Computed values

We ran r2SCAN on Sr2Cu5Al5 (space group No. 65) and found that its net moment is 0.00 μB/atom.

We ran r2SCAN on Ti3CoN (space group No. 63) and found that its bulk modulus is 186 GPa.